First-principles data

Formula & Space group & Case & lab value & Method & Remark & Result \\
\hline
Sn$_4$Cu$_3$AuSr$_2$ & No. 115 & neutral strontium vacancy, 30-atom cell & - & optPBE-vdW & - & density of states within about 0.4 eV of the Fermi energy 0.447 states/eV per atom \\
ZnCu$_3$Mg$_2$ & No. 194 & lithium-on-zinc substitution, 1 in 6 & - & PET-OMat-S (machine-learned potential) & - & ΔE$_{sub}$ 0.35 eV \\
AlCuCoIr & No. 216 & - & - & vdW-DF & - & calculated energy gap 0.00 eV \\
Al$_3$CuNiPt$_3$ & No. 146 & - & - & r2SCAN & - & cell parameter a 6.760 Å; cell parameter along the c axis 8.388 Å \\
Sr$_3$SeTe$_2$ & No. 71 & (100) surface, 9.1 Å film & - & mTASK & - & ionization energy 4.29 eV \\
Rh$_3$Ca$_2$P & No. 166 & neutral calcium-on-rhodium antisite defect, 24-atom cell, from the pure elements & - & PET-MAD-S 1.6 (machine-learned potential) & - & defect formation enthalpy ΔH$_f$ 2.02 eV \\
Al$_2$NiB$_2$ & No. 127 & - & - & TASK & - & calculated energy gap 0.00 eV \\
HgMnF6 & R-3 & neutral Hg vacancy, 32-atom cell & - & PBEsol+DMFT & - & highest long-lived on-site d-electron moment in the paramagnetic (PM) phase 2.943 Bohr magnetons; largest equal-time local magnetic moment of any d shell 3.106 Bohr magnetons \\
TiBa$_2$O$_4$ & No. 14 & gadolinium-on-titanium substitution, 1 in 4 & - & SCAN0 & doubtful & calculated largest gap near E$_F$ 2.980 eV \\
SnIr$_6$Sc$_5$ & No. 12 & titanium-on-scandium substitution (site 2 of 3), 1 in 10 & - & r2SCAN+SOC & - & density of states within about 0.4 eV of the Fermi energy 0.299 states/eV per atom \\
SnCu$_2$SSe$_2$ & No. 36 & (110) surface, 11.8 Å film & - & optPBE-vdW & doubtful: it includes the strain energy of another functional's geometry & specific surface energy 0.45 J m⁻² \\
La3Al2Sn2 & Immm & (100) surface, 4.4 Å film & - & HSE06 & doubtful: it includes the strain energy of another functional's geometry & specific surface energy 1.06 J m⁻² \\
Hf3TiCrN4 & Cm & - & - & HSE03 & doubtful: it includes the strain energy of another functional's geometry & formation energy referenced to the I4/m phases of Ti$_4$CrN$_4$ and Hf$_4$CrN$_4$ 16.32 meV atom⁻¹ \\
half-Heusler RuVSb & - & (110) surface, 12.7 Å film & - & PBEsol & doubtful: the gap is so narrow that the bands may be crossed or inverted & calculated lowest direct bandgap 0.231 eV \\
MnMoNbTa & No. 216 & (110) surface, 6.6 Å film & - & r2SCAN & - & workfunction 4.68 eV \\
ZnRu$_2$La$_5$ & No. 69 & neutral zinc vacancy, 32-atom cell & - & r2SCAN & - & density of states within about 0.4 eV of the Fermi energy 0.914 states/eV per atom \\
ordered InGa$_{0.5}$Al$_{0.5}$S$_3$ & No. 15 & (110)-oriented surface, 8.3 Å thick film & - & HSE03 & doubtful: it includes the strain energy of another functional's geometry & specific surface energy 0.37 J m⁻² \\
P$_2$Se & No. 11 & sulfur-on-phosphorus substitution (next to 3 P), 1 in 16 & - & r2SCAN+D3(BJ) & - & ΔE$_{sub}$ 0.71 eV \\
CaMg5Ag2 & Immm & (010) surface, 8.7 Å film & - & r2SCAN & - & specific surface energy 0.78 J m⁻² \\
tausonite (TiSrO$_3$) & - & zirconium-on-strontium substitution, 25% Zr & undoped TiSrO3 (cubic perovskite, Pm-3m): band gap = 3.2 eV & r2SCAN & doubtful: the cells may differ in a second way, such as a distortion that only some of them made, so their differences needn't come from the stated change & calculated largest gap near E$_F$ 2.653 eV; calculated ε(lowest unoccupied) − ε(highest occupied) 0.000 eV \\
Sn$_4$Cu$_3$CoAg$_2$Ni$_6$ & No. 8 & - & - & HSE06 & - & total magnetic moment per atom 0.13 μ_B/atom \\
InPd$_{14}$Zr & No. 123 & - & - & TM & - & density of states within about 0.4 eV of the Fermi energy 1.061 states/eV per atom \\
Ru$_3$Cu$_2$O$_8$ & No. 12 & (100) surface, 14.1 Å film & - & r2SCAN+rVV10 & - & total magnetic moment per atom 0.15 μ_B/atom \\
Ga$_2$MgSeSTe$_2$ & No. 1 & - & - & r2SCAN & - & mean separation ⟨d⟩ between sulfur and its 3 closest neighbors 2.366 Å \\
Y5Si3 & Fmmm & Ga substituting for Si (10-fold site), 1 in 12 & - & PBEsol & - & ΔE$_{sub}$ 0.30 eV \\
RhRb$_3$H$_6$ & No. 225 & - & - & r2SCAN & - & volume per atom 16.4 Å³ per atom \\
Ti$_5$Si$_2$Bi & No. 69 & aluminum-on-silicon substitution, 1 in 8 & - & r2SCAN & - & ΔE$_{sub}$ 1.49 eV \\
zircon-type VLuO$_4$ & No. 141 & lithium-on-vanadium substitution, 1 in 6 & - & HSE06 & - & calculated ε(lowest unoccupied) − ε(highest occupied) 2.518 eV; cell spin magnetic moment 4 Bohr magnetons; largest atomic spin magnetic moment 0.730 Bohr magnetons \\
Nb4WMo5 & P4/mmm & (110) surface, 6.8 Å film & - & LDA & - & density of states within about 0.2 eV of the Fermi energy 1.220 states/eV per atom \\
Sn$_3$GeO$_6$ & No. 146 & - & - & r2SCAN+rVV10 & - & absorption edge at α = 10 μm⁻¹ 3.322 eV; R(589 nm) 14.52 %; real part of the complex refractive index at 589 nm 2.232; 589 nm extinction coefficient 0.000; real part of the complex refractive index at 193 nm 1.830; 193 nm extinction coefficient 0.781 \\
MnLi$_2$SiO$_4$ & No. 31 & copper-on-manganese substitution, 1 in 4 & - & r2SCAN & doubtful: the moment doesn't fit the electron count, so bands are partly filled on this k-mesh & cell spin magnetic moment 15.82 Bohr magnetons; largest atomic spin magnetic moment 4.231 Bohr magnetons \\
GeSi$_3$ & No. 25 & antimony-on-germanium substitution, 1 in 8 & - & r2SCAN & - & calculated largest gap near E$_F$ 0.234 eV; calculated ε(lowest unoccupied) − ε(highest occupied) 0.000 eV \\